First-principles data

r²SCAN gives substitutional Ru at the Σ5(310)[001] symmetric tilt grain boundary in fcc Cu (40-site bicrystal (narrowest width 3.6 Å, GBs 12 Å apart) with one Ru per 0.20 nm² of GB, stretched normal to the GB plane at 0 K with the lateral cell vectors frozen) a largest atomic magnetic moment (at the highest normal stress) of 1.9 μB.
PBEsol on rescaled r2SCAN geometries gives a freestanding 2.9-nm-thick (101̄1)-oriented thin film of hexagonal titanium (Ti) (P6₃/mmc) (26 atomic layers, Ti termination top and bottom, bulk-truncated d12 = 0.37 Å) (remark: functionals differ widely on its moments) a maximum atomic magnetic moment of 0.39 Bohr magnetons, a minimum local magnetic moment (negative if antiparallel to the largest) of -0.02 Bohr magnetons and a net magnetic moment per 26-atom cell (sum of atomic moments) of 1.04 Bohr magnetons.